Calculated properties

Within r²SCAN, monoclinic Sn2SeS3 in C2 is found to have an average distance between Se and its 2 nearest neighbours of 2.535 Å.